{"formula": "Ti2RuNiGe2", "sg": "Pmn21", "case": "In substituting for Ge (next to 1 Ni, 3 Ru and 5 Ti), 1 in 8", "xc": "GGA-PBEsol", "near-Fermi-level density of states (DOS, window half-width ≈ 0.4 eV) [states/eV per atom]": 0.708}
{"formula": "rhombohedral Al6Ge5", "sg": "R-3c, no. 167", "case": "Bi incorporated on the Al sublattice, 1 out of 24", "xc": "r²SCAN", "substitutional energy [eV]": 1.7}
{"formula": "ordered Ta0.5Nb0.5Zn3", "sg": "Pmm2, #25", "xc": "r²SCAN", "volume per atom [Å3/atom]": 15}
{"formula": "Fe3B2 (iron boride)", "sg": "P4/mbm, #127", "case": "(101) surface, 3.8 Å thick layer", "xc": "HSE", "remark": "doubtful", "vacuum work function [eV]": 4.4}
{"formula": "HfIrGe (hafnium iridium germanide)", "sg": "P6_3mc, #186", "case": "point defect V_Hf^{×}, supercell size: 36 atoms", "xc": "r²SCAN", "near-Fermi-level density of states (DOS, window half-width ≈ 0.4 eV) [states/eV per atom]": 0.554}
{"formula": "Pt-Ag compound Pt4Ag5", "sg": "I4/mmm, #139", "xc": "optB88-vdW", "near-Fermi-level density of states (DOS, window half-width ≈ 0.4 eV) [states/eV per atom]": 0.688}
{"formula": "ZrTaSi", "case": "(001) film, about 7 Å thick (on the ordered crystal's own axes), with Hf for the outermost Zr", "xc": "LDA", "near-Fermi-level density of states (DOS, window half-width ≈ 0.2 eV) [states/eV per atom]": 0.559}
{"formula": "ferroelectric LiNbO3", "sg": "R3c", "case": "Ge substituting for Nb, 1 in 8", "xc": "r²SCAN", "substitutional energy [eV]": 6.9}
{"formula": "1T-NbTe2", "case": "point defect Bi_Nb, Bi doping level: 25%", "xc": "LDA (VWN)", "near-Fermi-level density of states (DOS, window half-width ≈ 0.4 eV) [states/eV per atom]": 0.630}
{"formula": "ordered Sn0.5Ge0.5S0.5Se0.5 (100) surface", "sg": "Pmmn, #59", "case": "9.9 Å thick layer", "xc": "HSE", "calculated band gap Eg [eV]": 0.0}
{"formula": "TiNb3CN3", "sg": "Pm-3m, #221", "case": "point defect V_N^{×}, supercell size: 32 atoms", "xc": "r²SCAN", "average nearest-neighbor outward relaxation at the defect site [Å]": -0.070, "maximum host-atom displacement Δr_max [Å]": 0.081}
{"formula": "Sr-La compound SrLa2", "sg": "P-3m1, #164", "case": "(10-10) surface, 16.4 Å thick layer", "xc": "r²SCAN", "vacuum work function [eV]": 2.7}
{"formula": "V-Pt-Ni compound VPt5Ni6", "sg": "Immm, #71", "case": "(001) surface, 16.9 Å thick layer", "xc": "GGA-PBEsol", "near-Fermi-level density of states (DOS, window half-width ≈ 0.2 eV) [states/eV per atom]": 1.516}
{"formula": "ordered KIn0.5Ga0.5Te2", "sg": "I-4, #82", "xc": "HSE", "ρ [g/cc]": 4.091, "mean nearest-neighbour distance [Å]": 2.869, "lattice parameter a [Å]": 7.954, "mean Ga–neighbor distance (4 nearest neighbors) [Å]": 2.627, "mean In–neighbor distance (4 nearest neighbors) [Å]": 2.796}
{"formula": "Y-Ni-Cu-Al compound Y3NiCu2Al3", "sg": "P-62m, #189", "xc": "rMS-RPBEl", "remark": "doubtful: it includes the strain energy of another functional's geometry", "ΔHf [eV atom⁻¹]": -0.5}
{"formula": "K3NbO2SeS", "sg": "Cm, #8", "xc": "HSE", "average distance between each S atom and its closest neighbour [Å]": 2.331, "average distance between each Se atom and its closest neighbour [Å]": 2.480}
{"formula": "Pb2GeTeSe2", "sg": "C2/m, #12", "xc": "r²SCAN0", "calculated band gap Eg [eV]": 1.2}
{"formula": "Hf-Ir-Co-In compound HfIrCoIn", "sg": "Imm2, #44", "xc": "vdW-DF2", "near-Fermi-level density of states (DOS, window half-width ≈ 0.4 eV) [states/eV per atom]": 0.444, "spin polarization near the Fermi level [%]": 32.80, "largest local spin magnetic moment μ_spin [μB]": 0.976}
{"formula": "FeCoSi", "sg": "Pnma", "case": "(010) surface, 5.6 Å film", "xc": "GGA-PBEsol", "net spin moment [μB per atom]": 1.0}
{"formula": "InAl5N3P3", "sg": "P3m1, #156", "case": "point defect Si_N (site 1 of 3), sublattice concentration 1/12", "xc": "TM", "near-Fermi-level density of states (DOS, window half-width ≈ 0.4 eV) [states/eV per atom]": 0.053}
{"formula": "Sr2Pt4Al3Si (strontium platinum aluminum silicide)", "sg": "C222, #21", "case": "point defect Si_Al^{×} (4-fold site), supercell size: 30 atoms", "xc": "GGA-PBEsol", "near-Fermi-level density of states (DOS, window half-width ≈ 0.4 eV) [states/eV per atom]": 0.505}
{"formula": "Mg-Zr-Pd-Ag compound MgZrPdAg", "sg": "F-43m, #216", "xc": "r²SCAN", "near-Fermi-level density of states (DOS, window half-width ≈ 0.4 eV) [states/eV per atom]": 0.645}
{"formula": "Ti2TaC2N (10-10) surface", "sg": "P-3m1, #164", "case": "5.3 Å thick layer", "xc": "WC", "remark": "doubtful: it includes the strain energy of another functional's geometry", "surface energy γ [J/m^2]": 3.9}
{"formula": "RuIrO4 (ruthenium iridium oxide)", "sg": "I4_1md, #109", "xc": "r²SCAN", "ρ [g/cc]": 9.418, "mean nearest-neighbour distance [Å]": 1.947, "lattice parameter a [Å]": 6.338, "c lattice constant [Å]": 6.273, "mean Ru–neighbor distance (6 nearest neighbors) [Å]": 1.971, "mean Ir–neighbor distance (6 nearest neighbors) [Å]": 1.978}
{"formula": "Y2AgSe (yttrium silver selenide)", "sg": "Cmcm, #63", "case": "(110) surface, 7.8 Å thick layer", "xc": "r²SCAN+SOC", "near-Fermi-level density of states (DOS, window half-width ≈ 0.2 eV) [states/eV per atom]": 0.794}
{"formula": "Ti3MoC3N", "sg": "R3m, #160", "xc": "r²SCAN+SOC", "remark": "doubtful: it includes the strain energy of another functional's geometry", "ΔHf [eV atom⁻¹]": -1.0}
{"formula": "Lu-Rh-Sn compound LuRhSn", "sg": "P-62m, #189", "case": "(10-10) surface, 19.5 Å thick layer", "xc": "r²SCAN", "near-Fermi-level density of states (DOS, window half-width ≈ 0.2 eV) [states/eV per atom]": 0.592}
{"formula": "Sc-Fe-Al compound Sc4FeAl3", "sg": "P4/mmm, #123", "xc": "GGA-PBEsol", "bulk modulus [GPa]": 92}
{"formula": "Sc-Pd-Au compound Sc2PdAu", "sg": "P4/mmm, #123", "xc": "HSE", "remark": "doubtful: it includes the strain energy of another functional's geometry", "ΔHf [eV atom⁻¹]": -0.9}
{"formula": "ordered Mg1.5Zn0.5ScAu", "sg": "P-4m2, #115", "case": "point defect Zn_Au^{×} (14-fold site), supercell size: 32 atoms", "xc": "r²SCAN+SOC", "near-Fermi-level density of states (DOS, window half-width ≈ 0.4 eV) [states/eV per atom]": 0.429}
{"formula": "Cs2Li3At5", "sg": "C2/m", "case": "(010) surface, 7.2 Å film", "xc": "r²SCAN", "electron affinity [eV]": 1.8}
{"formula": "SnPtS2Se2", "sg": "C2/m, #12", "case": "two-dimensional structure, layer count 1", "xc": "r²SCAN+D3(BJ)", "remark": "doubtful", "ionisation energy [eV]": 5.9}